Simulation summary

r²SCAN on r²SCAN+rVV10 geometries predicts that a Cl atom (bonded to Ta; Cl-Ta 2.22 Å) of intact adsorbed TaCl5 on clean (0001) surface of β-Si3N4 (coverage 0.67 × 10¹⁴ cm⁻²) (remark: the surface is metastable, as it has a lower form; partly dissociated, with a bond stretched by over 18%; less sure, as electrons probably drifted into a level that the hole pulls down) has an atoms-in-molecules (AIM) charge on Cl with the core vacancy present and its charge counted of 0.12 e and a Bader electrons gained by the adsorbate upon core-hole creation (overestimates the charge transfer) of 0.34.
r²SCAN on r²SCAN+rVV10 geometries gives a Cl atom (bonded to Mo; Cl-Mo 2.25 Å; one of 2 alike) of intact adsorbed MoOCl4 on H–Si(100)(2×1) with one Si–H bond per dimer atom (coverage 0.85 × 10¹⁴ cm⁻²) (remark: partly dissociated, with a bond stretched by over 18%; at best metastable, as a reacted form is lower; a bond of the surface opens) a ground-state Bader charge of Cl of -0.48 e and a spread of the Cl 2p3/2 initial-state shifts across like atoms (highest minus lowest) of 0.09 eV.
r²SCAN on r²SCAN+rVV10 geometries predicts that a Cl atom (bonded to Mo; one of 3 alike) of intact adsorbed MoCl5 on α-cristobalite SiO2 (101) with a trimethylsiloxy grafting density of 2.4 nm⁻² and a surface OH density of 2.4 nm⁻² (coverage 0.61 × 10¹⁴ cm⁻²) (remark: one of several forms of this termination; less sure, as electrons probably drifted into a level that the hole pulls down) has an atoms-in-molecules (AIM) charge on Cl with the core vacancy present and its charge counted of 0.10 e and a Bader electrons gained by the adsorbate upon core-hole creation (overestimates the charge transfer) of 0.20.
r²SCAN on r²SCAN+rVV10 geometries gives a Cl atom (in Cl3Si; bonded to Si) of the adsorbed product of the step SiCl4 → SiCl3* + Cl* on clean W(110) (coverage 0.88 × 10¹⁴ cm⁻²) (remark: the product may have lower forms; a charge-transfer final state, so the main line may lie higher) an atoms-in-molecules (AIM) charge on Cl with the core vacancy present and its charge counted of -0.06 e and a Bader electrons gained by the adsorbate upon core-hole creation (overestimates the charge transfer) of 0.70.
r²SCAN on r²SCAN+rVV10 geometries gives a Cl atom (bonded to Mo; accepting 2 H bonds from N; one of 2 alike) of intact adsorbed MoO2Cl2 on AlN(10-10), with one F on each top Al and one H on each top N (coverage 1.08 × 10¹⁴ cm⁻²) a ground-state Bader charge of Cl of -0.53 e, an atoms-in-molecules (AIM) charge on Cl with the core vacancy present and its charge counted of 0.10 e and a Bader electrons gained by the adsorbate upon core-hole creation (overestimates the charge transfer) of 0.10.
r²SCAN on r²SCAN+rVV10 geometries predicts that a Cl atom (in AlCl2; bonded to Al; Cl-Al 2.16 Å) of reacted AlCl3 (split into AlCl2 (on F and O) and Cl (on Zn)) on fluorinated w-ZnO(10-10), 11.9 F nm⁻² (coverage 0.75 × 10¹⁴ cm⁻²) (remark: the surface is metastable, as it has a lower form; other products may be lower) has a ground-state Bader charge of Cl of -0.77 e, an atoms-in-molecules (AIM) charge on Cl with the core vacancy present and its charge counted of 0.01 e and a Bader electrons gained by the adsorbate upon core-hole creation (overestimates the charge transfer) of 0.17.
r²SCAN on r²SCAN+rVV10 geometries predicts that a Cl atom (bonded to Ta; Cl-Ta 2.31 Å; one of 2 alike) of intact adsorbed TaCl5 on bare monoclinic HfO2(-111) (coverage 0.76 per nm²) has a ground-state Bader charge of Cl of -0.52 e, an atoms-in-molecules (AIM) charge on Cl with the core vacancy present and its charge counted of 0.10 e, a Bader electrons gained by the adsorbate upon core-hole creation (overestimates the charge transfer) of 0.17 and a spread of the Cl 2p3/2 initial-state shifts across like atoms (highest minus lowest) of 0.17 eV.
r²SCAN on r²SCAN+rVV10 geometries gives a Cl atom (bonded to Ti of the surface; one of 3 alike) of reacted PCl3 (split into P (on Si and Ti) and 3 × Cl (on Ti)) on bare C54-TiSi2(001) (coverage 0.64 per nm²) (remark: the thin slab distorts; the surface is metastable, as it has a lower form; other products may be lower) a ground-state Bader charge of Cl of -0.64 e, an atoms-in-molecules (AIM) charge on Cl with the core vacancy present and its charge counted of -0.03 e, a Bader electrons gained by the adsorbate upon core-hole creation (overestimates the charge transfer) of 0.50 and a spread of the Cl 2p3/2 initial-state shifts across like atoms (highest minus lowest) of 0.07 eV.
r²SCAN on r²SCAN+rVV10 geometries predicts that a Cl atom (bonded to Al of the surface) of reacted BCl3 (split into BCl2 (on O) and Cl (on Al)) on α-Al2O3(0001) after hydroxylation, with 5.1 OH/nm² in terminal and 5.1 OH/nm² in bridging positions (coverage 0.73 × 10¹⁴ cm⁻²) (remark: other products may be lower) has a ground-state Bader charge of Cl of -0.81 e, an atoms-in-molecules (AIM) charge on Cl with the core vacancy present and its charge counted of 0.04 e and a Bader electrons gained by the adsorbate upon core-hole creation (overestimates the charge transfer) of 0.13.
r²SCAN on r²SCAN+rVV10 geometries gives a Cl atom (bonded to Mo; Cl-Mo 2.28 Å) of intact adsorbed MoOCl4 on bare monoclinic ZrO2(-111) (coverage 0.75 per nm²) (remark: partly dissociated, with a bond stretched by over 18%) a ground-state Bader charge of Cl of -0.45 e, an atoms-in-molecules (AIM) charge on Cl with the core vacancy present and its charge counted of 0.11 e and a Bader electrons gained by the adsorbate upon core-hole creation (overestimates the charge transfer) of 0.23.
r²SCAN on r²SCAN+rVV10 geometries predicts that a Cl atom (bonded to 2 Cu of the surface) of the adsorbed product of the step MoCl5 → MoCl4* + Cl* on clean Cu(110) (coverage 0.93 × 10¹⁴ cm⁻²) (remark: the product may have lower forms) has a ground-state Bader charge of Cl of -0.54 e, an atoms-in-molecules (AIM) charge on Cl with the core vacancy present and its charge counted of 0.01 e and a Bader electrons gained by the adsorbate upon core-hole creation (overestimates the charge transfer) of 0.57.
r²SCAN on r²SCAN+rVV10 geometries predicts that a Cl atom (bonded to Ti of the surface; accepting an H bond from N; one of 2 alike) of reacted Cl2 (split into 2 × Cl (on Ti)) on TiN(111) slab capped by a complete layer of NH in place of the next N plane (coverage 1.08 × 10¹⁴ cm⁻²) (remark: an idealized termination; other products may be lower) has a ground-state Bader charge of Cl of -0.67 e, an atoms-in-molecules (AIM) charge on Cl with the core vacancy present and its charge counted of 0.01 e and a Bader electrons gained by the adsorbate upon core-hole creation (overestimates the charge transfer) of 0.37.